[DFT-r2SCAN] lithium monoarsenide in P2_12_12_1: hole mass in the heaviest direction = 1.57 mₑ, holes' distance to the next band at their edge = 0.85 eV, electrons' least distance to the next band, among the states near their edge = 0.02 eV, holes' least distance to the next band, among the states near their edge = 0.62 eV, distance from the electrons' edge to the other spin's = 0.00 eV, distance from the holes' edge to the other spin's = 0.00 eV
[DFT-r2SCAN] YCuSi2 in Cmcm: share of sunlight that a flat surface absorbs = 40 %, plasmonic quality −ε1/ε2 at 633 nm = 0.00, reflectance at 633 nm = 57 %
[HSE06 with spin-orbit coupling] Tl2PbGeI6 in R3: band gap with spin-orbit coupling in HSE06 = 1.42 eV, spin splitting at the valence edge in HSE06 = 0.000 meV, Rashba coefficient of the valence edge in HSE06 = 0.11 eV Å, share of the valence edge's spins on one axis in HSE06 = 40 %, overall share of the valence edge's spins on one axis in HSE06 = 40 %, split-off energy of the conduction edge in HSE06 = 0.848 eV
[r²SCAN+rVV10] Tl2I3Br in P4/mmm: density = 6.01 g/cm³, energy above competing phases = 31 meV/atom, cohesive energy = 2.30 eV/atom
[r²SCAN+rVV10] K4SbTe7 in P-4m2: energy of formation = -0.6 eV per atom
[DFT-r2SCAN] PbTaS2 in P6_3/mmc: energy of formation = -1.0 eV per atom
[DFT-r2SCAN] AgLuTe2 in P-4n2: electronic permittivity = 10.34, lowest optical vibration at Γ = 16 cm⁻¹, top vibration frequency = 155 cm⁻¹
[DFT-r2SCAN] Nb3Ge2 in P4/mbm: density = 8.41 g/cm³, energy above competing phases = 43 meV/atom, cohesive energy = 5.89 eV/atom, states at Fermi level = 0.58 per eV per atom